Simulation summary

At the HSE06 level, La4O4BrCl3 (P4mm, tetragonal) shows a theoretical bandgap of 5.55 eV.

At the r2SCAN+rVV10 level, potassium yttrium actinium telluride (K2YAcTe4) (P2/m, monoclinic) shows an effective hole mass along a direction 2° from the a axis of 0.46 mₑ, a hole eff. mass (b direction) of 0.58 mₑ and a hole eff. mass (2° from ab-plane normal) of 2.2 mₑ.

At the HSE06 level, C10H11Cl2N3Pd (P-1) shows a theoretical smallest direct gap of 4.17 eV and a theoretical band gap including spin-orbit coupling of 4.13 eV.

At the r2SCAN+rVV10 level, Cs2SnI2Cl4 (I4/mmm, tetragonal) shows a ΔE(VB1–VB2) of 0.00 eV.